Task: estimate the r2SCAN meta-GGA result for a neutral Si vacancy (site 5 of 5) in Ge3Si5 [Cm] (32-atom cell, Ge-rich) (remark: doubtful: it includes the strain energy of another functional's geometry).
Answer: E_f 2.93 eV

Task: estimate the PBE+D3 result for hexagonal ordered InSe0.5S0.5 [P6_3mc, no. 186].
Answer: electron effective mass 0.10 m0

Task: estimate the MACE-MPA-0 (machine-learned potential) result for rhombohedral ordered In0.5Al1.5O3 [R3, no. 146].
Answer: second-order elastic constant C44 98.91 GPa, Poisson's ratio νH in the Hill approximation 0.272, polycrystalline longitudinal sound velocity 8.345 km/s, aggregate shear-wave velocity VS 4.672 km/s and elastic Debye temperature θD 726.0 K

Task: estimate the DFT (PBE) result for orthorhombic ordered Hf0.5Ti0.5Si [Pmc2_1, no. 26].
Answer: lattice parameter along the a axis 3.720 Å, lattice parameter b 5.145 Å and unit cell dimension c 6.752 Å

Task: estimate the vdW-DF-cx result for a monoclinic zinc tungstate(010) slab (17.5 Å film).
Answer: theoretical Eg^dir 2.925 eV

Q: What does SevenNet-l3i5 (machine-learned potential) give for a rhombohedral Li2NbBiO6(11-20) slab [R-3, no. 148] (5.2 Å film)?
A: The E_surf is 0.73 J m-2.

Task: estimate the DFT-LDA result for a two-dimensional crystal of rhombohedral ScSbSeTe2 [R3m, no. 160] (1 layer) (remark: doubtful).
Answer: E_vac − E_VBM 4.66 eV

Q: What does PET-OMat-S (machine-learned potential) give for substitutional Si on the C site (site 1 of 2) in orthorhombic HfTa2C3 [Immm, no. 71] (under -1.5% of biaxial strain in the (001) plane ({110} on the underlying cubic axes), 1 in 15)?
A: The substitution energy E_sub is 4.33 eV.

Task: estimate the SevenNet-l3i5+D3(BJ) (machine-learned potential) result for monoclinic ordered Bi2Se1.5S1.5 [P2/m, no. 10].
Answer: cell volume per atom 26.8 Å^3/atom

Task: estimate the DFT (PBE) result for a beta-silver telluride(010) slab [P2_1/c, no. 14] (6.8 Å film).
Answer: average nearest-neighbor distance ⟨dNN⟩ 2.759 Å, separation of the film's two opposite outermost atomic planes 6.012 Å and shortest nearest-neighbor distance 2.722 Å

Task: estimate the PET-OMat-S (machine-learned potential) result for a rhombohedral ordered CdS0.5Se0.5(11-20) slab [R-3m, no. 166] (5.9 Å film).
Answer: E_surf 0.58 J m-2

Q: What does DFT (PBEsol) give for monoclinic La2CdSnO6 [P2_1/c, no. 14]?
A: The theoretical Eg^dir is 1.268 eV.

Task: estimate the r2SCAN meta-GGA result for orthorhombic PtPd3Ni2Si3 [Amm2, no. 38].
Answer: density of states within about 0.2 eV of the Fermi energy 0.210 states/eV per atom

Task: estimate the PET-MAD-S 1.6 (machine-learned potential) result for W2CSi [P-6m2].
Answer: formation energy per atom -0.08 eV/atom

Q: What does rev-vdW-DF2 give for neutral antisite Se on the S sublattice (next to 3 Cr) in trigonal MoCrS2Se2 [P3m1, no. 156] (24-atom cell)?
A: The mean radial displacement of the defect's first coordination shell (positive outward) is 0.042 Å and the maximum host-atom displacement Δr_max is 0.043 Å.

Task: estimate the HSE06@PBE result for a rhombohedral cesium dichloroiodide(11-20) slab [R-3m, no. 166] (9.0 Å film).
Answer: E_vac − E_VBM 6.37 eV

Task: estimate the rSCAN result for substitutional Mn on the Sc site in tetragonal BaSc4Si3 [P4/mmm, no. 123] (25% Mn).
Answer: density of states within about 0.4 eV of the Fermi energy 0.543 states/eV per atom, DOS spin polarization near EF -11.59 %, total spin moment per cell 3.286 μ_B and largest single-site spin moment (m_max) 4.166 μ_B

Task: estimate the DFT (PBEsol) result for a monoclinic zirconium disulfide(001) slab [P2_1/c, no. 14] (6.2 Å film).
Answer: electron affinity 5.21 eV

Q: What does DFT (PBEsol) give for cubic ordered GeTe0.75S0.25 [Pm-3m, no. 221]?
A: The isotropic shear modulus μ (Hill approximation) is 45.90 GPa, the Young's modulus E in the Hill approximation is 109.6 GPa, the maximum zone-centre phonon frequency ω_max of the modelled cell is 117.1 cm-1, the Poisson's ratio νH in the Hill approximation is 0.194, the polycrystalline longitudinal sound velocity is 4.463 km/s and the aggregate shear-wave velocity VS is 2.749 km/s.

Task: estimate the PW91 result for a rhombohedral ordered Cd0.5Zn0.5O(11-20) slab [R3m, no. 160] (6.9 Å film) (remark: doubtful: it includes the strain energy of another functional's geometry).
Answer: E_surf 0.63 J m-2

Task: estimate the EAM (force field) result for a monoclinic PtNiCu2(010) slab [C2/m, no. 12] (5.3 Å film).
Answer: E_surf 2.36 J m-2

Q: What does DFT (PBEsol) give for a monoclinic Pt3Au(001) slab [C2/c, no. 15] (4.6 Å film)?
A: The E_surf is 1.64 J m-2.

Q: What does DFT-LDA give for substitutional Si on the B site in a sheet of boron nitride (1 in 16) (remark: doubtful)?
A: The electron affinity is 3.47 eV.

Q: What does PBE+D3 give for a neutral vacancy on the Ga sublattice (4-fold site) in monoclinic Mg2Ga3AlO8 [Cm, no. 8] (28-atom cell)?
A: The total spin moment per cell is 3 μ_B and the largest single-site spin moment (m_max) is 0.550 μ_B.

Task: estimate the PBE+D3(BJ) result for substitutional Te on the S site (site 2 of 3) in trigonal NbMoS3Se [P3m1, no. 156] (1 in 12) (remark: doubtful).
Answer: density of states within about 0.4 eV of the Fermi energy 0.415 states/eV per atom

Task: estimate the DFT (PBE) result for orthorhombic HfNbW2O8 [Pmmm, no. 47] (remark: doubtful: it includes the strain energy of another functional's geometry).
Answer: formation energy referenced to the Pmmm phases of HfNb3O8 and HfW3O8 14.06 meV/atom

Q: What does SevenNet-0+D3(BJ) (machine-learned potential) give for a trigonal InGaPAs(11-20) slab [P3m1, no. 156] (8.1 Å film)?
A: The E_surf is 0.64 J m-2.

Task: estimate the DFT (PBEsol) result for a tetragonal KCuMnS2(100) slab [I-4m2, no. 119] (3.9 Å film).
Answer: E_vac − E_VBM 3.22 eV

Task: estimate the MACE-MPA-0+D3(BJ) (machine-learned potential) result for a two-dimensional crystal of trigonal ordered GaTe0.5Se0.5 [P3m1, no. 156] (2 layers).
Answer: energy of cleavage 0.37 J m-2

Task: estimate the DFT (PBEsol) result for a hexagonal zirconium nitride(10-10) slab [P6_3/mmc, no. 194] (11.0 Å film).
Answer: E_surf 2.37 J m-2

Q: What does PET-OMAD-S (machine-learned potential) give for Pd2GeSi [Pmn21]?
A: The cell volume per atom is 15.2 Å^3/atom.

Task: estimate the DFT (PBEsol) result for a hexagonal TiCoSi(10-10) slab [P-62m, no. 189] (15.5 Å film).
Answer: work function Φ 3.97 eV